Simulation summary

We ran LAK on r²SCAN geometries on an O atom (neighbours Zn at 2.00 Å (which has 4 O), Zn at 2.00 Å (4 O), Zn at 2.06 Å (4 O), In at 2.25 Å (5 O); 2.62 Å from the defect) at interstitial H (charge 0; as H on metal; nearest metals Zn at 1.8 Å, Zn at 1.9 Å, Zn at 2.9 Å, Zn at 2.9 Å and Ga at 3.2 Å) in amorphous In-Ga-Zn oxide (In:Ga:Zn = 1:1:4) (remark: a learned potential made the glass; this form is never the stable one in HSE06) and found that its ¹⁷O isotropic hyperfine coupling constant is -26.3 MHz, its ¹⁷O hyperfine tensor eigenvalue closest to zero is -17.1 MHz, its intermediate-magnitude principal value of the ¹⁷O hyperfine tensor is -17.3 MHz and its ¹⁷O HFC tensor principal value of greatest magnitude is -44.4 MHz.
We ran rev-vdW-DF2 on SiBr3I adsorbate on Mo3Si(110), Si-terminated (remark: this method missed its lab check) and found that its adsorption energy E_ads (negative = bound) is -0.90 eV and its formation energy relative to HBr(g), SiH4(g), HI(g) and H2(g) is -3.80 eV.
We ran RPBE on the Σ9 (114)[1-10] symmetric tilt grain boundary in bcc Nb (remark: the same calculation in r2SCAN missed its lab check; a lower structure may exist) and found that its EGB is 1.175 J m⁻².
We ran r²SCAN+rVV10 on MoO2Cl2 adsorbed on bare NiAl(110) (0.92 nm² cell) (remark: a structure isn't fully relaxed) and found that its change in surface dipole moment per simulation cell upon adsorption (positive when its positive end faces outward) is -0.17 e Å, its ΔΦ is 0.33 eV, its zero-point energy (ZPE) contribution to the adsorption energy is 0.01 eV and its adsorption entropy from harmonic vibrational frequencies at 250 °C and 1 bar is -201 J/(mol K).
We ran r²SCAN+rVV10 on tetragonal (P42/nmc) HfO2 with N on 3.12% of the anion sites and compensating vacancies on 1.56% of the O sites (stress-free, Hf32O61N2 cell) (remark: not checked against measurements; the tetragonal cell is distorted, and is tetragonal only on average; the atoms moved further after the cell was relaxed, which leaves some stress) and found that its B_VRH is 171 GPa and its Hill shear modulus, GH is 59 GPa.
We ran transition-state theory on rev-vdW-DF2//r²SCAN+rVV10 on the reaction CoCp(CO)2 → C7H4CoO2* + H* (by C-H scission; CoCp(CO)2 = dicarbonyl(cyclopentadienyl)cobalt) at a full inhibitor layer of bis(dimethylamino)dimethylsilane (bound by SiMe2(NMe2)2 → SiC6H17N2* + ½ H2; 1.9 per nm²) on bare Ru(0001) (1.57 nm² cell, gas at 10 Pa) (remark: not checked against measurements; an unconfirmed saddle; no path to this product was searched; the inhibitors move aside, over an unknown barrier; with estimated vibrations) and found that its log10 of the site-normalized net reaction rate in s⁻¹ at 150 °C, with competing channels neglected is -11.8, its log10 of the site-normalized net reaction rate in s⁻¹ at 250 °C, with competing channels neglected is -9.9 and its log10 of the site-normalized net reaction rate in s⁻¹ at 350 °C, with competing channels neglected is -8.5.
When one N2 molecule in BPSG with an atomic ratio B:P:Si = 3:2:14 (modeled as Si28B6P4O75) (at one cell's bottleneck, in a ring of 7 Si, 1 B, 3 P and 11 O atoms, centred 2.39 Å from the nearest atom of the undisturbed glass, closest contact N to O 2.58 Å) is calculated with transition-state theory on r²SCAN+rVV10 (remark: not checked against measurements; the glass is a bond-switching model; uncertain by an order of magnitude or more; a real film may be far more permeable), the base-10 logarithm of the gas permeability of that cell in mol/(m·s·Pa) at 25 °C in the dilute limit is -23.7, the base-10 logarithm of the gas permeability of that cell in mol/(m·s·Pa) at 200 °C in the dilute limit is -20.4, the base-10 logarithm of the gas permeability of that cell in mol/(m·s·Pa) at 400 °C in the dilute limit is -18.6 and the base-10 logarithm of the gas permeability of that cell in mol/(m·s·Pa) at 900 °C in the dilute limit is -16.7.
We ran r2SCAN on normal In-O bond near the interface of a-Al2O3 on a-In3GaZn2O8 (3.3 Å into the amorphous In3GaZn2O8 from interface 2, total charge 0, reaction: among the atoms of In-O + HF, a step that breaks Zn-O and O-H and forms Zn-O, Zn-O and O-H) (remark: one path at one site in one model; a more direct path may be much lower; not checked against measurements) and found that its ETS relative to neutral site + HF(g) is 0.25 eV.
When SiBr3CH3 adsorbate on TaSi2(10-12), Si-terminated is calculated with detailed balance with unit sticking on r²SCAN+rVV10//rev-vdW-DF2 (remark: the same calculation in rev-vdW-DF2 missed its lab check on binding energies), the log10 of the thermal desorption rate constant k_des in s⁻¹ at 200 °C is 11.9, the log10 of the thermal desorption rate constant k_des in s⁻¹ at 300 °C is 12.7 and the log10 of the thermal desorption rate constant k_des in s⁻¹ at 400 °C is 13.2.
When an O atom (bonded to 1 In, 1 Ga and 2 Zn at 1.93 to 2.19 Å) in a-InGaZnO (In:Ga:Zn = 1:1:2) (defect-free, quenched sample 3) is calculated with r²SCAN with semicore states (remark: such values missed their lab check; a learned potential made the glass), the ¹⁷O quadrupolar coupling constant C_Q is 2.45 MHz.
We ran transition-state theory on r²SCAN+rVV10 (no better than guessing on published processes) on the initial uptake of (1-ethyl-1,4-cyclohexadiene)(ethylbenzene)ruthenium after the inhibitor 3-hexyne (100 Pa; a full layer wherever it stays) on bare TiN(100) versus amorphous Si3N4 with 4.3 NH2 and 4.3 NH per nm² (precursor at 10 Pa) (remark: this method missed its lab check on sticking probabilities; first steps on ideal surfaces, not a film's selectivity; one patch of a glass that a learned potential made; the limits are for a further step that takes 1 s or no time; the slab has a lower form; this approach missed its lab check on selectivity; uptake on Si3N4 is rough; uptake on TiN(100) may be too low) and found that its lower bound on log10 of the TiN(100):Si3N4 uptake-rate ratio at 150 °C is -28.0 and its upper bound on log10(r_TiN(100)/r_Si3N4) at 150 °C is -25.8.
We ran HSE06 on r²SCAN geometries on an O atom (neighbours Ga at 1.87 Å (which has 4 O), Ga at 1.96 Å (3 O), Zn at 2.05 Å (4 O), Zn at 2.08 Å (4 O); 2.88 Å from the defect) at an O vacancy (charge +1; the missing O was bonded to 1 Ga and 2 Zn; nearest metals Ga at 1.7 Å, Zn at 2.0 Å, Zn at 2.1 Å, Zn at 2.9 Å and Zn at 3.8 Å) in amorphous gallium zinc oxide with an atomic Ga:Zn ratio of 1:1 (remark: not checked against measurements; a learned potential made the glass; this form is never the stable one in HSE06) and found that its ¹⁷O isotropic hyperfine coupling constant is -36.7 MHz, its ¹⁷O hyperfine tensor eigenvalue closest to zero is -28.6 MHz, its intermediate-magnitude principal value of the ¹⁷O hyperfine tensor is -28.6 MHz and its ¹⁷O HFC tensor principal value of greatest magnitude is -53.0 MHz.